{"formula": "La5YAu4Zn2", "sg": "I4mm", "xc": "AM05", "N(E) within ~0.4 eV of EF [states/eV per atom]": 0.904}
{"formula": "monoclinic Au6Sb3Te2Se", "sg": "Cm", "xc": "DFT-r2SCAN", "N(E) within ~0.4 eV of EF [states/eV per atom]": 0.389}
{"formula": "Zn2Pb2BiAsSb2", "sg": "P1", "xc": "r2SCAN+rVV10", "N(E) within ~0.4 eV of EF [states/eV per atom]": 0.157}
{"formula": "TaMo2N3", "sg": "R32", "xc": "OFR2", "N(E) within ~0.4 eV of EF [states/eV per atom]": 0.510, "enthalpy of mixing ΔH_mix from the P-6m2 end members MoN and TaN [meV atom⁻¹]": -0.862}
{"formula": "NiCuS2", "sg": "P-4m2", "xc": "DFT (LDA)", "N(E) within ~0.4 eV of EF [states/eV per atom]": 0.954, "Hill-averaged shear modulus GH [GPa]": 17.29, "polycrystalline Young's modulus (Hill) [GPa]": 45.01, "c11 [GPa]": 66.34, "c12 [GPa]": 20.77, "c13 [GPa]": 29.18}
{"formula": "orthorhombic CoW", "sg": "Pmma", "xc": "DFT-PBEsol", "N(E) within ~0.4 eV of EF [states/eV per atom]": 0.904, "frequency of the highest optical mode at Γ in the computed cell [cm^-1]": 268.5}
{"formula": "monoclinic PbZnAsSb", "sg": "Cc", "xc": "vdW-DF-C09", "N(E) within ~0.4 eV of EF [states/eV per atom]": 0.161}
{"formula": "tetragonal PtAg", "sg": "P4/mmm", "case": "superlattice period 1 + 1", "xc": "MS2", "N(E) within ~0.4 eV of EF [states/eV per atom]": 0.830, "directionally averaged bare plasma frequency [eV]": 6.951, "ωp (basal plane) [eV]": 7.684, "bare c-axis plasma frequency ωp,c [eV]": 5.183, "bulk resistivity × MFP, directional mean [10⁻¹⁶ Ω m²]": 8.293, "in-plane ρλ product [10⁻¹⁶ Ω m²]": 6.755}